{"compound": "melilite-type Ca₂Ge₂O₇Zn", "method": "DFT-r2SCAN", "crystallographic density Dx [g/cc]": 4.10, "energy above the convex hull of competing phases [meV per atom]": 29, "cohesion energy [eV atom⁻¹]": 5.13}
{"compound": "tetragonal GaS₄Sc₅", "space_group": "I4/m, tetragonal", "method": "DFT-r2SCAN", "crystallographic density Dx [g/cc]": 3.82, "energy above the convex hull of competing phases [meV per atom]": 17, "cohesion energy [eV atom⁻¹]": 5.29, "total density of states (TDOS) at EF [per eV per atom]": 0.34}
{"compound": "tetragonal C₄V₄W", "space_group": "I4/m, tetragonal", "method": "DFT-r2SCAN", "crystallographic density Dx [g/cc]": 8.06, "energy above the convex hull of competing phases [meV per atom]": 75, "cohesion energy [eV atom⁻¹]": 6.84, "total density of states (TDOS) at EF [per eV per atom]": 0.47}
{"compound": "hexagonal Al₃Ca", "space_group": "P6₃/mmc, hexagonal", "method": "DFT-r2SCAN", "crystallographic density Dx [g/cc]": 2.39, "cohesion energy [eV atom⁻¹]": 3.41, "total density of states (TDOS) at EF [per eV per atom]": 0.496}
{"compound": "orthorhombic Hf₃Si₂Zr", "space_group": "Cmmm, orthorhombic", "method": "DFT-r2SCAN", "crystallographic density Dx [g/cc]": 10.08, "energy above the convex hull of competing phases [meV per atom]": 3, "cohesion energy [eV atom⁻¹]": 6.48, "total density of states (TDOS) at EF [per eV per atom]": 0.40}
{"compound": "tetragonal O₁₄ScV₅", "space_group": "P4/n, tetragonal", "method": "r²SCAN+U", "crystallographic density Dx [g/cc]": 3.17}
{"compound": "monoclinic Ca₃F₁₆Mg₅", "space_group": "C2/c, monoclinic", "method": "r²SCAN+rVV10", "crystallographic density Dx [g/cc]": 3.24, "energy above the convex hull of competing phases [meV per atom]": 18, "cohesion energy [eV atom⁻¹]": 5.26}
{"compound": "rhombohedral AlInO₃", "space_group": "R3c, rhombohedral", "method": "DFT-r2SCAN", "crystallographic density Dx [g/cc]": 6.20, "cohesion energy [eV atom⁻¹]": 5.42}